Simulation summary

| formula | space group | case | method | remark | result |
|---|---|---|---|---|---|
| orthorhombic SnGe₂ | No. 74 | (110) face, d_slab = 9.9 Å, hydrogen termination | LDA | - | conduction band minimum below the vacuum level 3.80 eV |
| orthorhombic Sn₂Zn₂La₃ | No. 71 | - | PBEsol | - | wavenumber of the lowest-lying optical phonon at the Brillouin zone centre (negative if imaginary) 38.84 1/cm |
| BaOsF6 | R-3m | (11-20) surface, 3.8 Å film | HSE06 | - | maximum site-projected spin moment 1.244 μB |
| AlNb₂C MAX phase | - | point defect Y_Nb, 1 out of 16 | r2SCAN | - | cell length a 3.128 Å; c-axis lattice parameter 14.05 Å; ⟨d⟩ from the doped site to its 3 NNs 2.374 Å; ΔV/V (per-atom volumes) 2.207 % |
| tetragonal AlSr₃O₄F | No. 140 | point defect La_Sr (10-fold site), 1 out of 12 | PBEsol | doubtful: the moment doesn't fit the electron count, so bands are partly filled on this k-mesh | net spin magnetization integrated over the cell 0.625 μB; maximum site-projected spin moment 0.206 μB |
| rhombohedral Ag₂PdBa | No. 166 | (112̄0) face, 6.9-Å-thick slab | HLE17 | - | mean density of states in a window of roughly ±0.2 eV centred on EF 0.631 states/eV per atom |
| monoclinic TlWOBr₄ | No. 12 | neutral point defect v_O, cell size N_atoms = 28 | r2SCAN | - | mean density of states in a window of roughly ±0.4 eV centred on EF 0.578 states/eV per atom |
| Ti2RuSi2 | P4/mbm | (100) surface, 9.2 Å film | r2SCAN | - | surface energy per unit area 2.40 J/m² |
| YAlO3 | Pnma | W substituting for Al, 1 in 8 | HSE06 | - | calculated largest gap near EF 3.372 eV; calculated ε(lowest unoccupied) − ε(highest occupied) 2.801 eV; net spin magnetization integrated over the cell 3 μB |
| trigonal PtHfSe₂Te₂ | No. 164 | point defect S_Te, 1 out of 8 | r2SCAN+rVV10 | - | mean density of states in a window of roughly ±0.4 eV centred on EF 0.147 states/eV per atom |
| tetragonal In₂Zr₄N | No. 141 | (001) face, 13.8-Å-thick slab | r2SCAN | - | mean density of states in a window of roughly ±0.2 eV centred on EF 0.669 states/eV per atom |
| hexagonal Ni₆TiGe₆ | No. 191 | (101̄1) face, 7.5-Å-thick slab | r2SCAN | - | work function Φ 4.78 eV |